DFT results

a single Cr adatom at an A step (with a square microfacet) of Rh(111) by transition-state theory on RPBE with PBEsol's prefactor (remark: the same calculation in r2SCAN+rVV10 missed its lab check on barriers) -> on-terrace surface-diffusion hopping rate per path at 25 °C 3.3e+10 s⁻¹, on-terrace surface-diffusion hopping rate per path at 100 °C 8.2e+10 s⁻¹
Ti adatom at a close-packed Pt(100) step by transition-state theory on PBEsol with r²SCAN+rVV10's prefactor (remark: the same calculation in r2SCAN+rVV10 missed its lab check on barriers; the adatom is metastable, as it's lower once it enters or rearranges the surface) -> on-terrace surface-diffusion hopping rate per path at 25 °C 3.9e-11 s⁻¹, on-terrace surface-diffusion hopping rate per path at 100 °C 1.6e-06 s⁻¹, on-terrace surface-diffusion hopping rate per path at 250 °C 0.30 s⁻¹, on-terrace surface-diffusion hopping rate per path at 400 °C 250 s⁻¹
single Sb adatom at an A step (with a square microfacet) of Zn(0001) by transition-state theory on RPBE with r²SCAN+rVV10's prefactor (remark: the same calculation in r2SCAN+rVV10 missed its lab check on barriers) -> on-terrace surface-diffusion hopping rate per path at 25 °C 1.2e+10 s⁻¹, on-terrace surface-diffusion hopping rate per path at 100 °C 3.3e+10 s⁻¹
single Pd adatom at a close-packed step of fcc Co(100) by transition-state theory on RPBE (remark: the same calculation in r2SCAN+rVV10 missed its lab check on barriers) -> on-terrace surface-diffusion hopping rate per path at 25 °C 5100 s⁻¹, on-terrace surface-diffusion hopping rate per path at 100 °C 280000 s⁻¹, on-terrace surface-diffusion hopping rate per path at 250 °C 2.7e+07 s⁻¹, on-terrace surface-diffusion hopping rate per path at 400 °C 3.3e+08 s⁻¹
single Sb adatom at an A step (with a square microfacet) of Au(111) by transition-state theory on r²SCAN+rVV10 (remark: this method missed its lab check on barriers; only a scale, as the barrier is under 3 kT) -> on-terrace surface-diffusion hopping rate per path at 400 °C 1.4e+11 s⁻¹
a single Ni adatom at a B step (with a triangular microfacet) of Ir(111) by transition-state theory on r²SCAN+rVV10 (remark: this method missed its lab check on barriers; the search for paths was incomplete; a saddle lies slightly off the traced path) -> on-terrace surface-diffusion hopping rate per path at 25 °C 1.2e+08 s⁻¹, on-terrace surface-diffusion hopping rate per path at 100 °C 9.1e+08 s⁻¹, on-terrace surface-diffusion hopping rate per path at 250 °C 9.1e+09 s⁻¹, on-terrace surface-diffusion hopping rate per path at 400 °C 3.3e+10 s⁻¹
isolated V adatom at a close-packed step of the V(110) surface by transition-state theory on RPBE with PBEsol's prefactor (remark: the same calculation in r2SCAN+rVV10 missed its lab check on barriers; functionals disagree on its spin) -> on-terrace surface-diffusion hopping rate per path at 25 °C 2.4e+10 s⁻¹, on-terrace surface-diffusion hopping rate per path at 100 °C 6.1e+10 s⁻¹
single Au adatom at an A step (with a square microfacet) of Ag(111) by transition-state theory on PBEsol with r²SCAN+rVV10's prefactor (remark: the same calculation in r2SCAN+rVV10 missed its lab check on barriers; only a scale, as the barrier is under 3 kT) -> on-terrace surface-diffusion hopping rate per path at 100 °C 7.2e+10 s⁻¹, on-terrace surface-diffusion hopping rate per path at 250 °C 1.6e+11 s⁻¹, on-terrace surface-diffusion hopping rate per path at 400 °C 2.5e+11 s⁻¹
a single Ni adatom at a close-packed step of W(110) by transition-state theory on r²SCAN+rVV10 (remark: this method missed its lab check on barriers; the slab's magnetism may be an artefact) -> on-terrace surface-diffusion hopping rate per path at 25 °C 1900 s⁻¹, on-terrace surface-diffusion hopping rate per path at 100 °C 110000 s⁻¹, on-terrace surface-diffusion hopping rate per path at 250 °C 1.3e+07 s⁻¹, on-terrace surface-diffusion hopping rate per path at 400 °C 1.7e+08 s⁻¹
a single Sn adatom at a B step (with a triangular microfacet) of Pd(111) by transition-state theory on r²SCAN+rVV10 with PBEsol's prefactor (remark: this method missed its lab check on barriers; the slab's magnetism may be an artefact; only a scale, as the barrier is under 3 kT) -> on-terrace surface-diffusion hopping rate per path at 400 °C 1.5e+11 s⁻¹
Pd adatom at a close-packed Nb(110) step by transition-state theory on r²SCAN+rVV10 with PBEsol's prefactor (remark: this method missed its lab check on barriers; the program warned about an electronic state; the slab's magnetism may be an artefact) -> on-terrace surface-diffusion hopping rate per path at 25 °C 36000 s⁻¹, on-terrace surface-diffusion hopping rate per path at 100 °C 1.2e+06 s⁻¹, on-terrace surface-diffusion hopping rate per path at 250 °C 6.9e+07 s⁻¹, on-terrace surface-diffusion hopping rate per path at 400 °C 6.4e+08 s⁻¹
single W adatom at an A step (with a square microfacet) of Re(0001) by transition-state theory on RPBE with r²SCAN+rVV10's prefactor (remark: the same calculation in r2SCAN+rVV10 missed its lab check on barriers) -> on-terrace surface-diffusion hopping rate per path at 25 °C 18000 s⁻¹, on-terrace surface-diffusion hopping rate per path at 100 °C 760000 s⁻¹, on-terrace surface-diffusion hopping rate per path at 250 °C 5.7e+07 s⁻¹, on-terrace surface-diffusion hopping rate per path at 400 °C 6.1e+08 s⁻¹
a single Bi adatom at an A step (with a square microfacet) of Hf(0001) by transition-state theory on r²SCAN+rVV10 with PBEsol's prefactor (remark: this method missed its lab check on barriers; the slab's magnetism may be an artefact; only a scale, as the barrier is under 3 kT) -> on-terrace surface-diffusion hopping rate per path at 100 °C 6.2e+10 s⁻¹, on-terrace surface-diffusion hopping rate per path at 250 °C 1.3e+11 s⁻¹, on-terrace surface-diffusion hopping rate per path at 400 °C 2.1e+11 s⁻¹
one adsorbed Al atom at an A-type step (square microfacet) of Al(111) with an alternating Al–Cu step edge by transition-state theory on r²SCAN+rVV10 (remark: this method missed its lab check on barriers; the added element's arrangement is assumed; only a scale, as the barrier is under 3 kT) -> on-terrace surface-diffusion hopping rate per path at 25 °C 3.6e+11 s⁻¹, on-terrace surface-diffusion hopping rate per path at 100 °C 5.6e+11 s⁻¹, on-terrace surface-diffusion hopping rate per path at 250 °C 9.3e+11 s⁻¹, on-terrace surface-diffusion hopping rate per path at 400 °C 1.2e+12 s⁻¹
isolated W adatom at the B-type step (triangular microfacet) on Cu(111) by transition-state theory on RPBE with r²SCAN+rVV10's prefactor (remark: the same calculation in r2SCAN+rVV10 missed its lab check on barriers; the adatom is metastable, as it's lower once it enters or rearranges the surface; functionals disagree on its spin; only a scale, as the barrier is under 3 kT) -> on-terrace surface-diffusion hopping rate per path at 25 °C 3.3e+11 s⁻¹, on-terrace surface-diffusion hopping rate per path at 100 °C 4.1e+11 s⁻¹, on-terrace surface-diffusion hopping rate per path at 250 °C 5.3e+11 s⁻¹, on-terrace surface-diffusion hopping rate per path at 400 °C 6.1e+11 s⁻¹
a single Cu adatom at an A step (with a square microfacet) of Os(0001) by transition-state theory on r²SCAN+rVV10 (remark: this method missed its lab check on barriers; only a scale, as the barrier is under 3 kT) -> on-terrace surface-diffusion hopping rate per path at 400 °C 1.4e+11 s⁻¹